Computed values

When C3H3O2Br (Cmc21) is calculated with r2SCAN+D4, the enthalpy of formation is -0.40 eV/atom.

We ran r2SCAN+rVV10 on rhombohedral BeRb4P2 (R-3m) and found that its enthalpy of formation is -0.49 eV/atom.

We ran r2SCAN+rVV10 on tetragonal InSe (I-42d) and found that its enthalpy of formation is -0.49 eV/atom. In the lab, InSe (phase not stated) shows a formation enthalpy of -120 kJ/mol.

When monoclinic Sb2SeS2 (P2_1) is calculated with r2SCAN+rVV10, the enthalpy of formation is -0.26 eV/atom.

We ran r2SCAN+rVV10 on cubic Ni2V3Si (Fd-3m) and found that its enthalpy of formation is -0.36 eV/atom.

When RbICl (P42/m) is calculated with GGA-PBE, the enthalpy of formation is -1.28 eV/atom.

We ran optB86b-vdW on hexagonal SnRbAs (P6_3mc) and found that its enthalpy of formation is -0.43 eV/atom.

When La2Al3I12Cl3 (R3) is calculated with r2SCAN meta-GGA, the enthalpy of formation is -1.37 eV/atom.